the reaction (CH3)2NNH2* → N(CH3)2* + NH2* on Ru(0001) precovered with 1.9 (EtCp) per nm², 1.59 nm² cell
functional: rev-vdW-DF2
N-N distance in the transition state (breaking bond): 1.86 Å
magnitude of the transition state's imaginary frequency (rigid slab): 393 cm-1
net Bader charge on the adsorbate in the transition state: -0.14 e
zero-point correction to the forward barrier: -0.09 eV

the reaction NHNH* → 2 NH* on Ir(111)
functional: rev-vdW-DF2
N-N distance in the transition state (breaking bond): 1.84 Å
magnitude of the transition state's imaginary frequency (rigid slab): 522 cm-1
net Bader charge on the adsorbate in the transition state: -0.69 e
zero-point correction to the forward barrier: -0.10 eV

decomposition of surface-bound NHN to surface-bound NH and nitrogen adatom on Mo(111)
functional: rev-vdW-DF2
N-N distance in the transition state (breaking bond): 1.70 Å
magnitude of the transition state's imaginary frequency (rigid slab): 495 cm-1
net Bader charge on the adsorbate in the transition state: -1.58 e
zero-point correction to the forward barrier: -0.05 eV

splitting of surface-bound NHN into surface-bound NH and one nitrogen adatom on the (001) face of beta-Mo$_{2}$N terminated by molybdenum and nitrogen
functional: rev-vdW-DF2
N-N distance in the transition state (breaking bond): 2.03 Å
magnitude of the transition state's imaginary frequency (rigid slab): 508 cm-1
net Bader charge on the adsorbate in the transition state: -1.50 e
zero-point correction to the forward barrier: -0.08 eV

CH$_{3}$N(CH)NH$_{2}$* fragmentation step giving CH$_{3}$NCH* + NH$_{2}$* on an Co(0001) slab
functional: rev-vdW-DF2
N-N distance in the transition state (breaking bond): 1.87 Å
magnitude of the transition state's imaginary frequency (rigid slab): 450 cm-1
net Bader charge on the adsorbate in the transition state: -0.54 e
zero-point correction to the forward barrier: -0.09 eV